DFT results

Al_Si substitutional defect at the (101) twin boundary of MnP-type NiSi, areal solute density 0.99 atoms/nm²
functional: RPBE
remark: not checked against measurements; a lower structure may exist
segregation energy from the same sort of site in bulk NiSi (negative if bound) at the most stable site: -0.13 eV